First-principles data

When Ca2CuGe (space group Amm2) is calculated with revPBE, the N(E) within ~0.4 eV of EF is 0.566 states/eV per atom.
We ran DFT-PBEsol on zinc zirconate (space group R3c) and found that its cell length a is 5.293 Å, its lattice parameter c is 14.36 Å, its mass density is 5.851 g/cm³, its ⟨dNN⟩ is 2.012 Å and its smallest interatomic separation is 2.002 Å.
We ran PBE+D3(BJ) on a neutral Si vacancy (6-fold site) in Ge3Si3N8 (space group R-3m) (28-atom cell) and found that its net μ_spin per cell is 3.933 μB and its largest local magnetic moment (spin contribution) is 0.196 μB.
We ran DFT-PBE on In2WO6 (001) (space group P42/mnm) (thickness t = 19.3 Å) and found that its ⟨dNN⟩ is 1.981 Å, its slab thickness between the outermost nuclei is 17.36 Å and its smallest interatomic separation is 1.899 Å.